DFT results

Q: What does r2SCAN give for Ce4Y2O11 in P-4m2?
A: The distance to the next valence band is 0.03 eV.

Task: estimate the r2SCAN result for Sr10(AsO4)6S in P-3.
Answer: distance to the next valence band 0.00 eV

Task: estimate the r2SCAN result for AgZnPS4 in Pna21.
Answer: distance to the next valence band 0.19 eV

Task: estimate the r2SCAN+rVV10 result for C13H11NO in P-1.
Answer: distance to the next valence band 0.03 eV

Task: estimate the r2SCAN+rVV10 result for rubidium bismuth copper chloride (RbBiCu2Cl6) in R-3.
Answer: distance to the next valence band 0.00 eV

Q: What does r2SCAN+rVV10 give for C14H2F10N2 in P21/c?
A: The distance to the next valence band is 0.00 eV.

Task: estimate the r2SCAN result for cerium tungsten oxide (CeWO5) in C2/c.
Answer: distance to the next valence band 0.27 eV

Q: What does r2SCAN give for the Rb-Hg-Pb compound Rb2HgPb in Cmcm?
A: The distance to the next valence band is 0.43 eV.

Q: What does r2SCAN give for lithium strontium lanthanum fluoride (LiSrLaF6) in P3?
A: The distance to the next valence band is 0.02 eV.

Task: estimate the r2SCAN+rVV10 result for RaSrPo2 in R-3m.
Answer: distance to the next valence band 0.00 eV

Q: What does r2SCAN+rVV10 give for magnesium telluride in P63/m?
A: The distance to the next valence band is 0.00 eV.

Task: estimate the r2SCAN+rVV10 result for Bi2GeSe4 in R3m.
Answer: distance to the next valence band 0.95 eV

Task: estimate the r2SCAN result for Cs2LiCo(CN)6 in Fm-3m.
Answer: distance to the next valence band 0.00 eV

Task: estimate the r2SCAN+rVV10 result for cesium lead holmium chloride (CsPbHoCl6) in P312.
Answer: distance to the next valence band 0.75 eV

Q: What does r2SCAN+rVV10 give for C10H2F4 in P21/c?
A: The distance to the next valence band is 0.00 eV.

Q: What does r2SCAN give for SrSiO3 in Pna21?
A: The distance to the next valence band is 0.00 eV.

Q: What does r2SCAN+rVV10 give for Na2Ba2BiSb in P-6m2?
A: The distance to the next valence band is 0.33 eV.

Q: What does r2SCAN give for Pm6TeO12 in R-3?
A: The distance to the next valence band is 0.00 eV.

Task: estimate the r2SCAN result for lithium radium hydride (LiRaH3) in Pm-3m.
Answer: distance to the next valence band 1.30 eV

Task: estimate the r2SCAN result for CaCuScTe2Se in Cmcm.
Answer: distance to the next valence band 0.00 eV

Task: estimate the r2SCAN result for La2SiO4(CO3) in P-1.
Answer: distance to the next valence band 0.15 eV

Task: estimate the r2SCAN+rVV10 result for NH4Al(CO3)(OH)2 in Pnma.
Answer: distance to the next valence band 0.00 eV

Q: What does r2SCAN give for SbO(AsO4) in P212121?
A: The distance to the next valence band is 0.00 eV.

Q: What does r2SCAN give for lithium germanide (Li4Ge) in P213?
A: The distance to the next valence band is 0.00 eV.

Q: What does r2SCAN give for dipotassium tellurate in Fddd?
A: The distance to the next valence band is 0.00 eV.

Q: What does r2SCAN give for Li2LaTbO2Se2 in P4mm?
A: The distance to the next valence band is 0.00 eV.

Q: What does r2SCAN+rVV10 give for C18H17N3 in P-1?
A: The distance to the next valence band is 0.17 eV.

Q: What does r2SCAN give for Mg3SeS2 in Cc?
A: The distance to the next valence band is 0.01 eV.

Task: estimate the r2SCAN result for Bi12SnO20 in I23.
Answer: distance to the next valence band 0.00 eV

Task: estimate the r2SCAN+rVV10 result for sodium lithium antimonide (Na2LiSb) in P63/mmc.
Answer: distance to the next valence band 0.00 eV

Q: What does r2SCAN+rVV10 give for C6H8N2O4 in P21/c?
A: The distance to the next valence band is 0.00 eV.

Q: What does r2SCAN give for bismuth vanadium oxide (Bi24V2O41) in P222?
A: The distance to the next valence band is 0.29 eV.